Simulation summary

| Formula | Case | Theory | Remark | Stable net charge for a Fermi energy anywhere between the band edges of the WS2 monolayer [e] |
|---|---|---|---|---|
| S vacancy plus O close to the interface between amorphous HfO2 and a WS2 monolayer | 1.5 Å from interface 1 in monolayer WS2 | HSE06+D3(BJ) | one site in one model; shallow levels aren't counted | 0.00 |